DFT results

According to RPBE//r2SCAN+rVV10, the etch step (*O)3Si(OH) + HF(g) → (*O)2SiF(OH) + *OH (HF breaking the Si-O back bond) on amorphous SiO2 with 1.4 free OH per nm² (at the Si that starts bonded to O at 1.62, O at 1.63, O at 1.65 and O at 1.66 Å, whose 1.66 Å bond breaks, 1.45 nm² cell) (remark: r2SCAN+rVV10 missed its lab check on barriers; one patch of a glass that a learned potential made; one site of one small amorphous model; the surface is metastable, as it has a lower form) has an activation barrier (from the adsorbed state) of 0.92 eV, a transition-state energy (relative to the separated reactants) of 0.81 eV and a reverse barrier of 2.18 eV.
At the RPBE//r2SCAN+rVV10 level, the etch step (*Ge)(*Si)(*SiCl)SiCl + HCl(g) → (*Ge)(*SiCl)SiCl2 + *SiH (HCl breaking the Si-Si back bond; Ge in place of one of the site's Si neighbours) on Cl/Si(100)-(2×1) with Cl-Si-Si-Cl dimers (computational cell spanning 1.18 nm² in the surface plane) (remark: r2SCAN+rVV10 missed its lab check on barriers; a higher saddle may lie on the way) shows an activation barrier (from the adsorbed state) of 2.23 eV, a transition-state energy (relative to the separated reactants) of 2.30 eV, a reverse barrier of 1.40 eV and an overall barrier (largest rise from any state to a later one) of 2.30 eV.